First-principles data

La2Pd6Si (R-3m) by r²SCAN => magnitude of CQ(Pd) 159 MHz, highest nuclear quadrupole resonance frequency of palladium 42.7 MHz, main component Vzz of the EFG tensor at Si -2.22 ×10²¹ V/m², asymmetry parameter of the electric field gradient at Si 0.00
Sr2ZnAs2 (Ibam) by r2SCAN+rVV10 => magnitude of CQ(Zn) 1.55 MHz, highest nuclear quadrupole resonance frequency of zinc 0.465 MHz, main component Vzz of the EFG tensor at As -8.64 ×10²¹ V/m², asymmetry parameter of the electric field gradient at As 0.33, magnitude of CQ(As) 65.0 MHz, highest nuclear quadrupole resonance frequency of arsenic 33.1 MHz